{"formula": "InAlP₂ (P-4m2) at a substitutional Be doping level of 1.4×10²¹/cm³ (12.5% of In positions)", "case": "non-SOC calculation, ordered alloy host at its undoped r2SCAN lattice constants, periodic neutral impurity array", "xc": "TASK on r2SCAN geometries", "remark": "not checked against measurements", "Fermi level below the valence band edge (undoped host with as many holes in jellium) [eV]": 0.303}
{"formula": "heavily doped InP (F-43m) with 3.12% substitution of In by Ca ([Ca] = 6.1×10²⁰ cm⁻³)", "case": "periodically arranged neutral impurities, cell dimensions from r2SCAN+rVV10 for the undoped crystal, no spin-orbit interaction", "xc": "TASK on r2SCAN geometries", "remark": "not checked against measurements", "Fermi level below the valence band edge (undoped host with as many holes in jellium) [eV]": 0.182}